DFT results

| Compound | System | Functional | Remark | Σq_IAO(outer H2O) [e] |
|---|---|---|---|---|
| aqueous [Zn(N2H4)(H2O)5]²⁺ | octahedral, singlet, ligand bound by 1 amine N; ligand, in any protonation state: hydrazine | ωB97M-V/SMD//B3LYP-D4 with 12 explicit outer waters | - | 0.46 |
| [Sb(C₂H₄NO₂)(OH)₂(H₂O)] in aqueous solution | roughly square pyramidal, singlet, ligand bound by 1 amine N and 1 carboxyl O; ligand, in any protonation state: glycinate | ωB97M-V/SMD//B3LYP-D4 with 12 explicit outer waters | a species may have a lower form | -0.10 |
| Ga(C₅HF₆O₂)(H₂O)₄²⁺ (aq) | octahedral, singlet, ligand bound by 2 carbonyl O; ligand, in any protonation state: hexafluoroacetylacetonate | ωB97M-V/SMD//B3LYP-D4 with 12 explicit outer waters | - | 0.69 |
| aqueous [Zr(C4H4O6)(H2O)6]²⁺ | square antiprismatic, singlet, ligand bound by 1 alcohol O and 1 carboxyl O, protonated at alcohol O and carboxyl O; ligand, in any protonation state: L-tartrate | ωB97M-V/SMD//B3LYP-D4 with 12 explicit outer waters | - | 0.72 |
| [SbF₃(OH)₂]²⁻ anion in water | square pyramidal, singlet | ωB97M-V/SMD//B3LYP-D4 with 12 explicit outer waters | - | -0.64 |
| aqueous species Ni(C₂H₄NO₂)(H₂O)₄⁺ | octahedral, triplet, ligand bound by 1 amine N and 1 carboxyl O; ligand, in any protonation state: glycinate | ωB97M-V/SMD//B3LYP-D4 with 12 explicit outer waters | - | 0.25 |
| aqueous [Pd(C3H4N2)(OH)(H2O)2]⁺ | square planar, singlet, ligand bound by 1 ring N, protonated at ring N; ligand, in any protonation state: pyrazole | ωB97M-V/SMD//B3LYP-D4 with 12 explicit outer waters | - | 0.26 |
| Sb(C₄H₃O₆)(OH)(H₂O)⁻ (aq) | seesaw, singlet, ligand bound by 1 alcohol O and 1 carboxyl O, protonated at alcohol O; ligand, in any protonation state: L-tartrate | ωB97M-V/SMD//B3LYP-D4 with 12 explicit outer waters | - | -0.37 |
| [Ga(C₄H₃O₆)(H₂O)₃] in aqueous solution | octahedral, singlet, ligand bound by 1 alcohol O and 2 carboxyl O, protonated at alcohol O; ligand, in any protonation state: L-tartrate | ωB97M-V/SMD//B3LYP-D4 with 12 explicit outer waters | - | 0.19 |
| aqueous species Ru(NO₃)₂(H₂O)₄⁺ | octahedral, doublet, ligand bound by 2 O; ligand, in any protonation state: nitrate | ωB97M-V/SMD//B3LYP-D4 with 12 explicit outer waters | - | 0.55 |
| TiO(H₃PO₄)(H₂O)₄²⁺ (aq) | octahedral, singlet, ligand bound by 1 phosphoryl O, protonated at phosphoryl O ×3; ligand, in any protonation state: phosphate | ωB97M-V/SMD//B3LYP-D4 with 12 explicit outer waters | - | 0.88 |
| aqueous species Fe(C₄H₅NO₄)(H₂O)₃⁺ | octahedral, sextet, ligand bound by 1 amine N and 2 carboxyl O; ligand, in any protonation state: L-aspartate | ωB97M-V/SMD//B3LYP-D4 with 12 explicit outer waters | - | 0.38 |